| Crystal | Space group | System | Method | Result |
|---|---|---|---|---|
| Y2IrGa3 | P6_3/mmc, no. 194 | 193Ir Mössbauer resonance | r2SCAN | QS(Ir) 1.92 mm/s; Vzz at the Ir nucleus 12.4 ×10²¹ V/m²; EFG asymmetry (Ir) 0.00 |
| Ta2PdPt | Cmmm, no. 65 | - | r2SCAN | EFG asymmetry (Ta) 0.34; EFG asymmetry (Pd) 0.09 |